Calculated properties

| crystal | space group | system | method | ionization potential [eV] |
|---|---|---|---|---|
| LaInO3 | P63cm | (21-30) surface, ending in half a plane of O over 0.5 In (out of LaInO), half a plane of O, LaIn0.5O2 (out of LaInO3) and LaInO3, from the bulk band edges | r2SCAN | 5.74 |